Calculated properties

Calculations on a Ge-for-P substitution in cubic BP (q = -1, without phonon-carrier scattering) with r2SCAN + T-matrix and Boltzmann transport (remark: this method missed its lab check on dopants that give free carriers) yield a κph (T = 300 K, n_def = 1 × 10¹⁷ cm⁻³) of 470 W m-1 K-1, a κ_lat(300 K) at a defect concentration of 1×10¹⁸ cm⁻³ of 451 W m-1 K-1, a kL (300 K, defect conc. 1e19 cm⁻³) of 360 W m-1 K-1, a lattice thermal conductivity at room temperature for a defect concentration of 1 × 10²⁰ cm⁻³ of 197 W m-1 K-1 and a lattice part of the thermal conductivity at room temperature with 1 × 10²¹ defects per cm³ of 75.6 W m-1 K-1.

Calculations on a B-for-N substitution in GaN (charge state +4, off-site B (interstitial–vacancy-like), free-carrier scattering neglected, directionally averaged) with HSE06 (partly with r2SCAN force constants) + T-matrix and Boltzmann transport (remark: the same calculation in r2SCAN missed its lab check on dopants that give free carriers; the defect's scattering is probably a little low; rough, as it's largely extrapolated to long waves; from a small supercell, whose images affect the defect strongly; the force constants are rough) yield a lattice part of the thermal conductivity at room temperature with 1 × 10²¹ defects per cm³ of 18.1 W m-1 K-1.

With PBEsol (partly with r2SCAN force constants) + T-matrix and Boltzmann transport, we obtain for a Fe-for-Mg substitution in MgO (charge state +1, 5 unpaired electrons, free-carrier scattering neglected, defect concentration 1 × 10²⁰ cm⁻³) (remark: the same calculation in r2SCAN missed its lab check on dopants that give free carriers; the defect's scattering is probably a little low; leaves out scattering by the defect's spin or reorientation) a LTC at room temperature with a 20 nm boundary MFP of 17.8 W m-1 K-1, a LTC at room temperature with a 100 nm boundary MFP of 28.0 W m-1 K-1 and a LTC at room temperature with a 1000 nm boundary MFP of 37.1 W m-1 K-1.

With PBEsol (partly with r2SCAN force constants) + T-matrix and Boltzmann transport, we obtain for an Au-for-Ga substitution in GaAs (charge -2, defect conc. 1E20 cm-3, w/o free-carrier scattering) (remark: the same calculation in r2SCAN missed its lab check on dopants that give free carriers; the defect's scattering is probably a little low; from a small supercell, whose images affect the defect strongly) a LTC at room temperature with a 20 nm boundary MFP of 4.77 W m-1 K-1, a LTC at room temperature with a 100 nm boundary MFP of 8.83 W m-1 K-1 and a LTC at room temperature with a 1000 nm boundary MFP of 13.7 W m-1 K-1.

With HSE06 (partly with r2SCAN force constants) + T-matrix and Boltzmann transport, we obtain for a B-for-Zn substitution in ZnO (charge state +1, free-carrier scattering neglected, defect concentration 1 × 10²⁰ cm⁻³, directionally averaged) (remark: the same calculation in r2SCAN missed its lab check on dopants that give free carriers) a lattice thermal conductivity at room temperature with defect scattering from the mass difference only of 48.2 W m-1 K-1.

With r2SCAN + T-matrix and Boltzmann transport, we obtain for a W-for-Ga substitution in GaP (charge state +1, 2 unpaired electrons, free-carrier scattering neglected, defect concentration 1 × 10²⁰ cm⁻³) (remark: this method missed its lab check on dopants that give free carriers; the defect's scattering is probably a little low; leaves out scattering by the defect's spin or reorientation) a LTC at room temperature with a 20 nm boundary MFP of 5.97 W m-1 K-1, a LTC at room temperature with a 100 nm boundary MFP of 12.0 W m-1 K-1 and a LTC at room temperature with a 1000 nm boundary MFP of 21.4 W m-1 K-1.

Calculations on a F-for-O substitution in α-Al2O3 [R-3c] (charge +1, defect conc. 1E20 cm-3, w/o free-carrier scattering) with r2SCAN + T-matrix and Boltzmann transport (remark: this method missed its lab check on dopants that give free carriers; the defect's scattering is probably a little low) yield a 300 K lattice thermal conductivity k⊥c of 36.3 W m-1 K-1 and a lattice thermal conductivity along the c axis at room temperature of 38.0 W m-1 K-1.

Calculations on As on C's site in 3C-SiC [F-43m] (charge +1, no free-carrier scattering) with PBEsol (partly with r2SCAN force constants) + T-matrix and Boltzmann transport (remark: the same calculation in r2SCAN missed its lab check on dopants that give free carriers; the defect's scattering is probably a little low; may not be converged in the phonon mesh) yield a κph (T = 300 K, n_def = 1 × 10¹⁷ cm⁻³) of 480 W m-1 K-1, a κ_lat(300 K) at a defect concentration of 1×10¹⁸ cm⁻³ of 457 W m-1 K-1, a kL (300 K, defect conc. 1e19 cm⁻³) of 366 W m-1 K-1 and a lattice thermal conductivity at room temperature for a defect concentration of 1 × 10²⁰ cm⁻³ of 204 W m-1 K-1.

Calculations on a substitutional Ni impurity in cubic diamond (C) (-1 charge state with 3 unpaired e⁻, excluding scattering by free carriers) with r2SCAN + T-matrix and Boltzmann transport (remark: this method missed its lab check on dopants that give free carriers; leaves out scattering by the defect's spin or reorientation; rough, as it's largely extrapolated to long waves) yield a lattice part of the thermal conductivity at room temperature with 1 × 10²¹ defects per cm³ of 186 W m-1 K-1.

With HSE06 (partly with r2SCAN force constants) + T-matrix and Boltzmann transport, we obtain for Sn on Al's site in wurtzite AlN [P63mc] (charge -1, no free-carrier scattering, 1e20 defects/cm³, averaged over directions) (remark: the same calculation in r2SCAN missed its lab check on dopants that give free carriers; the defect's scattering is probably a little low) a lattice thermal conductivity at room temperature with defect scattering from force-constant changes only of 128 W m-1 K-1.

With PBEsol (partly with r2SCAN force constants) + T-matrix and Boltzmann transport, we obtain for an In-for-Ga substitution in α-Ga2O3 [R-3c] (defect charge q = 0, orientation-averaged) (remark: the same calculation in r2SCAN missed its lab check) a κph (T = 300 K, n_def = 1 × 10¹⁷ cm⁻³) of 15.3 W m-1 K-1, a κ_lat(300 K) at a defect concentration of 1×10¹⁸ cm⁻³ of 15.2 W m-1 K-1, a kL (300 K, defect conc. 1e19 cm⁻³) of 15.2 W m-1 K-1, a lattice thermal conductivity at room temperature for a defect concentration of 1 × 10²⁰ cm⁻³ of 14.5 W m-1 K-1 and a lattice part of the thermal conductivity at room temperature with 1 × 10²¹ defects per cm³ of 11.3 W m-1 K-1.

With HSE06 (partly with r2SCAN force constants) + T-matrix and Boltzmann transport, we obtain for a Sn-for-In substitution in ZnInGaO4 [R3m] (ordered model, q = +1, n_def = 1×10²⁰ cm⁻³, without phonon-carrier scattering) (remark: the same calculation in r2SCAN missed its lab check on dopants that give free carriers; the defect's scattering is probably a little low; the real, disordered material conducts heat much less well) a 300 K lattice thermal conductivity k⊥c of 27.4 W m-1 K-1 and a lattice thermal conductivity along the c axis at room temperature of 19.3 W m-1 K-1.

With PBEsol (partly with r2SCAN force constants) + T-matrix and Boltzmann transport, we obtain for a C-for-Hf substitution in monoclinic HfO2 [P21/c] (charge -4, C relaxed off the site, like an interstitial beside a vacancy, no free-carrier scattering, 1e20 defects/cm³, axes a < b < c) (remark: the same calculation in r2SCAN missed its lab check on dopants that give free carriers; the defect's scattering is probably a little low; the host's anharmonic force constants fit less well than usual) a lattice thermal conductivity along the a axis at room temperature of 8.38 W m-1 K-1, a κL along b at room temperature of 9.25 W m-1 K-1 and a phonon thermal conductivity normal to the (001) plane at room temperature of 7.40 W m-1 K-1.

With HSE06 (partly with r2SCAN force constants) + T-matrix and Boltzmann transport, we obtain for C on Si's site in β-Si3N4 [P63/m] (charge -2, C relaxed off the site, no free-carrier scattering, 1e20 defects/cm³, averaged over directions) (remark: the same calculation in r2SCAN missed its lab check on dopants that give free carriers; the defect's scattering is probably a little low; this method makes the pure crystal's conductivity far too high) a lattice thermal conductivity at room temperature with defect scattering from force-constant changes only of 110 W m-1 K-1.

Calculations on a Ge-for-Be substitution in bromellite (BeO) (charge state +2, free-carrier scattering neglected, defect concentration 1 × 10²⁰ cm⁻³, directionally averaged) with PBEsol (partly with r2SCAN force constants) + T-matrix and Boltzmann transport (remark: the same calculation in r2SCAN missed its lab check on dopants that give free carriers; the defect's scattering is probably a little low) yield a LTC at room temperature with a 20 nm boundary MFP of 42.3 W m-1 K-1, a LTC at room temperature with a 100 nm boundary MFP of 86.1 W m-1 K-1 and a LTC at room temperature with a 1000 nm boundary MFP of 126 W m-1 K-1.

With PBEsol (partly with r2SCAN force constants) + T-matrix and Boltzmann transport, we obtain for Cl on As's site in zinc-blende InAs [F-43m] (charge +2, no free-carrier scattering, 1e20 defects/cm³) (remark: the same calculation in r2SCAN missed its lab check on dopants that give free carriers; the defect's scattering is probably a little low; the host's gap nearly or wholly closes in this functional) a lattice thermal conductivity at room temperature with defect scattering from force-constant changes only of 10.2 W m-1 K-1.

Calculations on a H interstitial defect in rutile SnO2 [P42/mnm] (charge state +1, free-carrier scattering neglected, defect concentration 1 × 10²⁰ cm⁻³, directionally averaged) with r2SCAN + T-matrix and Boltzmann transport (remark: this method missed its lab check on dopants that give free carriers; the defect's scattering is probably a little low) yield a LTC at room temperature with a 20 nm boundary MFP of 11.2 W m-1 K-1, a LTC at room temperature with a 100 nm boundary MFP of 21.1 W m-1 K-1 and a LTC at room temperature with a 1000 nm boundary MFP of 33.2 W m-1 K-1.

With PBEsol (partly with r2SCAN force constants) + T-matrix and Boltzmann transport, we obtain for a substitutional Re impurity in Si (charge -1, defect conc. 1E20 cm-3, w/o free-carrier scattering) (remark: the same calculation in r2SCAN missed its lab check on dopants that give free carriers; from a small supercell, whose images affect the defect strongly) a lattice thermal conductivity at room temperature with defect scattering from the mass difference only of 51.7 W m-1 K-1 and a lattice thermal conductivity at room temperature with defect scattering from force-constant changes only of 96.8 W m-1 K-1.

With r2SCAN + T-matrix and Boltzmann transport, we obtain for a Li interstitial defect in InP (charge +1, defect conc. 1E20 cm-3, w/o free-carrier scattering) (remark: this method missed its lab check on dopants that give free carriers; the defect's scattering is probably a little low) a κ_lat at room temperature with defect-induced IFC changes alone (defect mass set to zero) of 42.8 W m-1 K-1.

Calculations on a Mg interstitial defect in zinc-blende BAs (charge +2, defect conc. 1E20 cm-3, w/o free-carrier scattering) with PBEsol (partly with r2SCAN force constants) + T-matrix and Boltzmann transport (remark: the same calculation in r2SCAN missed its lab check on dopants that give free carriers; from a small supercell, whose images affect the defect strongly) yield a κ_lat at room temperature with defect-induced IFC changes alone (defect mass set to zero) of 178 W m-1 K-1.